Computed values

At the LC-ωPBE-D3(BJ)/SMD//B3LYP-D4 with no outer waters level, the ligand substitution reaction [Ru(NH2OH)(H2O)5]³⁺ + NH2OH → [Ru(NH2OH)2(H2O)4]³⁺ + H2O in water (ligand, in any protonation state: hydroxylamine) (remark: the same calculation in ωB97M-V/SMD missed its lab check; the method's mean absolute error on like measurements is 8.8 log units) shows a log10 of the binding constant at 25 °C of 8.7.
According to r²SCAN-D4/SMD//B3LYP-D4 with no outer waters, the ligand substitution reaction [Bi(H2O)8]³⁺ + C3H4N2 → [Bi(C3H4N2)(H2O)7]³⁺ + H2O in water (ligand, in any protonation state: pyrazole) (remark: the same calculation in ωB97M-V/SMD missed its lab check; the method's mean absolute error on like measurements is 8.8 log units) has a log10 of the binding constant at 25 °C of 0.7.
At the PBE0-D3(BJ)/SMD//B3LYP-D4 with no outer waters level, the aqueous-phase ligand exchange [Pb(HO2)(H2O)4]⁺ + HO2⁻ → [Pb(HO2)(H2O2)(OH)] + 3 H2O (ligand, in any protonation state: peroxide) (remark: the same calculation in ωB97M-V/SMD missed its lab check; the method's mean absolute error on like measurements is 8.8 log units) shows a log10 of the binding constant at 25 °C of 12.8.
According to PBE0-D3(BJ)/SMD//B3LYP-D4 with 12 explicit outer waters, the equilibrium [SbF3(H2O)2](aq) + F⁻(aq) ⇌ [SbF4(H2O)]⁻(aq) + H2O (remark: the same calculation in ωB97M-V/SMD missed its lab check; the method's mean absolute error on like measurements is 2.2 log units) has a log10 of the binding constant at 25 °C of 1.8.
At the LC-ωPBE-D3(BJ)/SMD//B3LYP-D4 with no outer waters level, the ligand substitution reaction [Fe(H2O)6]³⁺ + C5H5N → [Fe(C5H5N)(H2O)5]³⁺ + H2O in water (ligand, in any protonation state: pyridine) (remark: the same calculation in ωB97M-V/SMD missed its lab check; the method's mean absolute error on like measurements is 8.8 log units) shows a log10 of the binding constant at 25 °C of 4.6.
At the ωB97M-V/SMD//B3LYP-D4 with no outer waters level, the complexation reaction [Ru(H2O)6]³⁺ + C4H5NO4²⁻ = [Ru(C4H5NO4)(H2O)3]⁺ + 3 H2O in water (ligand, in any protonation state: L-aspartate) (remark: this method missed its lab check; the method's mean absolute error on like measurements is 8.1 log units) shows a log10 of the binding constant at 25 °C of 42.6 and a standard Gibbs energy of reaction at 25 °C of -243.3 kJ/mol.
According to ωB97M-V/C-PCM//B3LYP-D4 with no outer waters, the aqueous equilibrium [Fe(H2O)6]³⁺ + C2F3O2⁻ ⇌ [Fe(C2F3O2)(H2O)5]²⁺ + H2O (ligand, in any protonation state: trifluoroacetate) (remark: the same calculation in ωB97M-V/SMD missed its lab check) has a log10 of the binding constant at 25 °C of 13.1.
According to PBE0-D3(BJ)/SMD//B3LYP-D4 with 12 explicit outer waters, the complexation equilibrium Au(H2O)2⁺ + CH4N2S = Au(CH4N2S)(H2O)⁺ + H2O in aqueous medium (ligand, in any protonation state: thiourea) (remark: the same calculation in ωB97M-V/SMD missed its lab check; the method's mean absolute error on like measurements is 2.2 log units; a structure keeps a stray imaginary mode) has a log10 of the binding constant at 25 °C of 14.8.
At the ωB97M-V/C-PCM//B3LYP-D4 with no outer waters level, the reaction [InCl(H2O)5]²⁺(aq) + Cl⁻(aq) ⇌ [InCl2(H2O)4]⁺(aq) + H2O (remark: the same calculation in ωB97M-V/SMD missed its lab check) shows a log10 of the binding constant at 25 °C of 13.7.
At the r²SCAN-D4/SMD//B3LYP-D4 with no outer waters level, the aqueous equilibrium [In(H2O)6]³⁺ + C6H5O⁻ ⇌ [In(C6H5O)(H2O)5]²⁺ + H2O (ligand, in any protonation state: phenolate) (remark: the same calculation in ωB97M-V/SMD missed its lab check; the method's mean absolute error on like measurements is 8.8 log units) shows a log10 of the binding constant at 25 °C of 14.5.
At the ωB97M-V/SMD//B3LYP-D4 with no outer waters level, the solution-phase equilibrium C4H4O6²⁻ + [Ca(H2O)9]²⁺ ⇌ [Ca(C4H4O6)(H2O)5]⁰ + 4 H2O (solvent: water) (ligand, in any protonation state: L-tartrate) (remark: this method missed its lab check; the method's mean absolute error on like measurements is 8.1 log units) shows a log10 of the binding constant at 25 °C of 10.2 and a standard Gibbs energy of reaction at 25 °C of -58.0 kJ/mol.
According to r²SCAN-D4/SMD//B3LYP-D4 with 12 explicit outer waters, the aqueous equilibrium [LaF5(H2O)]²⁻ + F⁻ ⇌ [LaF6(H2O)]³⁻ (remark: the same calculation in ωB97M-V/SMD missed its lab check; the method's mean absolute error on like measurements is 1.9 log units) has a log10 of the binding constant at 25 °C of -2.4.